r2SCAN predicts that a (1 3 0) slab of La3Ni3Al [Cmcm] (no spin) has a surface energy of 0.93 J/m².
r2SCAN gives a (2 0 1) slab of LuCuO3 [Pnma] a surface energy of 1.34 J/m².
r2SCAN gives a (0 0 1) slab of CaTi2Rh3 [P4/mmm] a surface energy of 0.84 J/m².
r2SCAN gives a (0 0 1) slab of AgSn7Ge16O48 [C2] a surface energy of 0.76 J/m².
r2SCAN gives a (1 3 0) slab of Zr3GeN [Cmcm] a surface energy of 1.62 J/m².
r2SCAN gives a (10-13) slab of Co3Al2Si [P-3m1] a surface energy of 2.24 J/m².
r2SCAN gives a (2 1 0) slab of SrCaPb [Pnma] a surface energy of 0.69 J/m².
PBEsol gives a (10-10) slab of VCrGeC [P-3m1] (no spin) a surface energy of 1.88 J/m².
r2SCAN gives a (1 1 0) slab of Ag3(CO3)2 [P-1] a surface energy of 0.13 J/m².
r2SCAN predicts that a (21-31) slab of Tb2FeCo3 [R-3m] has a surface energy of 1.62 J/m².
r2SCAN+rVV10 predicts that a (-1 1 1) slab of Hg7In32IrSe24 [P1] has a surface energy of 0.43 J/m².
r2SCAN predicts that a (1 1 0) slab of Y3GaS6 [Cmc21] (another cut) has a surface energy of 0.63 J/m².
PBEsol predicts that a (1 0 0) slab of Heusler Fe2VAl (no spin) has a surface energy of 3.70 J/m².
r2SCAN gives the (11-26) surface of Ta6Zn7 [R-3m] a surface energy of 2.39 J/m².
r2SCAN predicts that a (0 0 1) slab of Ba3InAs3 [Pnma] has a surface energy of 0.39 J/m².
RPBE predicts that a (10-11) slab of PrNi4B [P6/mmm] (no spin) has a surface energy of 1.51 J/m².
r2SCAN gives the (010) surface of TaBeZn [Imma] a surface energy of 2.51 J/m².
r2SCAN+rVV10 gives a (0001) slab of Pd3Te8 [R-3] a surface energy of 0.54 J/m².
r2SCAN+rVV10 predicts that a (1 0 1) slab of YNi2Ga [Pnma] (no spin) has a surface energy of 1.58 J/m².
r2SCAN+rVV10 predicts that the (101) surface of Tl2MnCl4 [I4/mmm] has a surface energy of 0.30 J/m².
r2SCAN gives a (1 3 1) slab of Y5Ge6 [Cmmm] a surface energy of 0.89 J/m².
r2SCAN predicts that the (100) surface of YWN2 [P-1] (remark: perhaps lowered by a distortion) has a surface energy of 1.65 J/m².
r2SCAN+rVV10 gives a (1 0 0) slab of RuTe7Se32 [P1] a surface energy of 0.13 J/m².
r2SCAN predicts that the (110) surface of MgIn2S4 [Imma] has a surface energy of 0.58 J/m².
r2SCAN predicts that a (0 0 1) slab of TiV2B4 [Immm] has a surface energy of 4.01 J/m².
r2SCAN gives a (1 0 1) slab of PrTi6As7O24 [P1] a surface energy of 0.82 J/m².
r2SCAN gives a (1 2 -1) slab of Ca7ZnV8O16 [C2/m] (remark: may be polar) a surface energy of 1.02 J/m².
r2SCAN+U+rVV10 gives the (103) surface of Ni2Mn3O8 [Pmn21] (remark: may be polar) a surface energy of 1.67 J/m².
RPBE gives a (3 1 1) slab of Lu2Ni21B6 [Fm-3m] (no spin) a surface energy of 1.94 J/m².
r2SCAN+rVV10 gives a (0001) slab of NaGeP [P63mc] a surface energy of 0.65 J/m².
r2SCAN predicts that a (0001) slab of Zr6O2N [P-31m] has a surface energy of 1.72 J/m².
r2SCAN predicts that the (01-1) surface of Ag9Si2O8(NO3) [P1] (remark: may be polar) has a surface energy of 0.48 J/m².